LDA predicts that orthorhombic TaNbMo2Co10Al2 in Imm2 (remark: doubtful: it includes the strain energy of another functional's geometry) has an energy of mixing ΔE_mix (reference states: TaMoCo5Al and NbMoCo5Al, both in space group Amm2) of 0.016 meV/atom.